First-principles data

ligand swap between (cod)Pt(CH3)2 and SiH2I2 in the gas phase, forming (cod)Pt(CH3)I + SiH2ICH3, cod: 1,5-cyclooctadiene / ωB97M-V//ωB97X-D3(BJ) (remark: not checked against measurements; part of the path wasn't followed, so the barrier may be higher) / singlet TS enthalpy at 298 K with respect to the isolated reactants (step 1 of 2) 86.1 kJ mol⁻¹
homogeneous gas reaction in which MoO2I2 and BCl3 swap ligands to yield MoO2ClI and BCl2I / r2SCAN-D4//ωB97X-D3(BJ) (remark: not checked against measurements; a lower saddle may exist) / singlet TS enthalpy at 298 K with respect to the isolated reactants (step 2 of 2) 66.7 kJ mol⁻¹
gas-phase ligand exchange Ir(EtCp)(CO)2 + AlH3 → IrH(CO)2 + AlH2(EtCp) / ωB97M-V//ωB97X-D3(BJ) (remark: not checked against measurements; one step's saddle wasn't found in DFT) / singlet TS enthalpy at 298 K with respect to the isolated reactants (step 1 of 2) 29.9 kJ mol⁻¹
homogeneous gas reaction in which WO2Cl2 and BBr3 swap ligands to yield WO2BrCl and BBr2Cl / CCSD(T)//ωB97X-D3(BJ) (remark: not checked against measurements; its basis overbinds saddles with such heavy atoms, so the barrier is probably too low) / singlet TS enthalpy at 298 K with respect to the isolated reactants (step 2 of 2) 16.1 kJ mol⁻¹
the gas-phase protolysis HfI4 + (CH3)2NNH2 → Hf(CH3N(CH3)NH)I3 + HI / ωB97M-V//ωB97X-D3(BJ) (remark: this method missed its lab check on activation energies) / singlet TS enthalpy at 298 K with respect to the isolated reactants (step 1 of 2) -0.9 kJ mol⁻¹
gas-phase ligand exchange MoHCp(CO)3 + AlCl3 → MoHCl(CO)3 + AlCpCl2 / PW6B95-D3(BJ)//ωB97X-D3(BJ) (remark: not checked against measurements) / singlet TS enthalpy at 298 K with respect to the isolated reactants (step 1 of 2) 62.9 kJ mol⁻¹
gas-phase reaction Ru(C2H5)Cp(CO)2 + Si(OH)2(OSiH3)2 → Ru(OSi(OH)(OSiH3)2)Cp(CO)2 + C2H6, second reactant: a molecular model of a geminal silanol; surface modeled: silica / PBE0-D3(BJ)//ωB97X-D3(BJ) (remark: not checked against measurements; DFT didn't confirm the whole path) / singlet TS enthalpy at 298 K with respect to the isolated reactants (step 1 of 2) 117.7 kJ mol⁻¹
vapor-phase conversion of TaI5 to Ta(N(CH3)2)I4 by protonolysis with HN(CH3)2 (byproduct HI) / PW6B95-D3(BJ)//ωB97X-D3(BJ) (remark: the same calculation in ωB97M-V missed its lab check on activation energies; part of the path wasn't followed, so the barrier may be higher) / singlet TS enthalpy at 298 K with respect to the isolated reactants (step 2 of 2) 16.4 kJ mol⁻¹